non-crystalline In-Zn oxide of metal composition In:Zn = 1:2, O atom (bonded to 1 In and 3 Zn at 1.97 to 2.15 Å), no defects, quench #5; LAK on r2SCAN geometries (remark: such values missed their lab check; a learned potential made the glass); C_Q(¹⁷O) 1.94 MHz